DFT results

ZnVAsO6 (Cm) by PBEsol => formation energy per atom -1.7 eV atom⁻¹
ordered BiSbSe1.5S0.5Te (#160) by LDA => formation energy per atom -0.2 eV atom⁻¹
AlIn (Fd-3m) by PBE => formation energy per atom 0.2 eV atom⁻¹
LaBa3Ru2O9 (P63/mmc) by r2SCAN (remark: doubtful: it includes the strain energy of another functional's geometry) => formation energy per atom -2.4 eV atom⁻¹
wurtzite ZnS (P63mc), started as wurtzite by LDA (remark: doubtful: it includes the strain energy of another functional's geometry) => formation energy per atom -0.9 eV atom⁻¹; vs measured: ZnS (phase not stated): formation enthalpy -205.6 kJ/mol (298 K)
Ti2NiCN2 (P3m1) by MACE-MPA-0 (machine-learned potential) => formation energy per atom -0.8 eV atom⁻¹
La3Mo2N3O4 (#119) by r2SCAN+D3(BJ) (remark: doubtful: it includes the strain energy of another functional's geometry) => formation energy per atom -2.3 eV atom⁻¹
AgGe3La2Si3 (#38) by PBEsol => formation energy per atom -0.4 eV atom⁻¹
NbSSe (#187) by r2SCAN+rVV10 (remark: doubtful: it includes the strain energy of another functional's geometry) => formation energy per atom -1.1 eV atom⁻¹
TaNb3As2P2 (Cm) by PBEsol (remark: doubtful: it includes the strain energy of another functional's geometry) => formation energy per atom -0.9 eV atom⁻¹
TaWNi6 (P-6m2) by PBEsol => formation energy per atom -0.2 eV atom⁻¹
ReS2Te2V (#187) by PBE (remark: doubtful: it includes the strain energy of another functional's geometry) => formation energy per atom -0.3 eV atom⁻¹
CaO2 (#139) by PBE => formation energy per atom -1.9 eV atom⁻¹; vs measured: formation enthalpy -157.5 kcal/mol (CaC2 type, 298 K)
ordered NaAuTe0.5Se0.5 (#99) by r2SCAN => formation energy per atom -0.5 eV atom⁻¹
CIn2N (#123) by PET-MAD-S 1.6 (machine-learned potential) => formation energy per atom 0.8 eV atom⁻¹
MoO5W (#107) by PBE => formation energy per atom -1.9 eV atom⁻¹